* Ti₃ON (R3m, no. 160): anisotropic Eliashberg theory in PBEsol anisotropic Eliashberg T_c 7.7 K
* 211 MAX phase Ta₂AlC: r2SCAN+rVV10 net magnetization 0.0 μB/atom
* Zr3TiO8 (Fmm2): DD-r2SCANH with spin-orbit coupling calculated energy gap 5.6 eV
* NaPb2BiTe4 (P2/m): derived from perturbation theory for the dielectric response (r2SCAN) largest principal refractive index 5.24, average Bi BEC 9.32 e
* W3Re2B4C3 (P3m1): time-dependent r2SCAN TDDFT principal electron energy-loss peak position 27.8 eV
* FeGa3As4 (P-4m2): HSE06 calculated min. direct gap 1.50 eV
* BiSbSe₃ (Pmn2₁, no. 31): r2SCAN+D4 E_form -0.3 eV/atom
* NbS₃ (Pnma, no. 62): r2SCAN+rVV10 calculated Kane energy E_P of the lowest direct interband transition 0.17 eV